compound & space group & method & formation energy [eV per atom] \\
\hline
PdPt2CdIn2 & Cmmm & r²SCAN+rVV10 & -0.5 \\